Calculated properties

| Compound | Space group | Theory | Remark | ΔHf [eV per atom] | measured |
|---|---|---|---|---|---|
| Mo2C | P-31m | vdW-DF-cx | doubtful: it includes the strain energy of another functional's geometry | -0.19 | Mo2C (phase not stated): formation enthalpy -11 kcal/mol (298 K, combustion calorimetry) |
| RuNiGaAl | Pmmm | AM05 | - | -0.57 | - |
| Cr₃Rh₄ | #12 | r2SCAN meta-GGA | - | 0.12 | - |
| ordered InCl₀.₆I₀.₄ | #12 | MACE-MPA-0 (machine-learned potential) | - | -0.78 | - |
| Al₅Co₂ | #194 | SOGGA | - | -0.46 | formation enthalpy -70 kcal/mol (hexagonal) |
| Br₄MnPb | #10 | r2SCAN+rVV10 | - | -1.31 | - |
| PtS₄Ti | #109 | HSE06 hybrid DFT | doubtful: it includes the strain energy of another functional's geometry | -0.66 | - |
| CuMnZn₃Zr | #160 | r2SCAN meta-GGA | - | -0.20 | - |
| Br₆K₂Ru | #12 | HSE06 hybrid DFT | - | -1.16 | - |
| CoNiTe₄ | #12 | rMS-RPBEl | doubtful: it includes the strain energy of another functional's geometry | -0.27 | - |
| rock-salt PuSb | - | DFT (PBEsol) | - | -0.71 | formation enthalpy -150 kJ/mol, or -0.77732 eV/atom (298 K) |
| WO3 | P4/nmm | DFT (PBEsol) | - | -2.21 | WO3 (P21/c): formation enthalpy -201.45 kcal/mol (298 K, yellow form) |
| Hf₂SSe₅Sn | #8 | SCAN+rVV10 | doubtful: it includes the strain energy of another functional's geometry | -1.09 | - |
| ordered Ba₀.₅Sr₀.₅CdHg | #44 | PET-OMAD-S (machine-learned potential) | - | -0.40 | - |
| ordered BiSeI₀.₇₅Cl₀.₂₅ | #6 | r2SCAN meta-GGA | - | -0.60 | - |
| CdGa₂Se₂Te₂ | #1 | MACE-MPA-0+D3(BJ) (machine-learned potential) | - | -0.47 | - |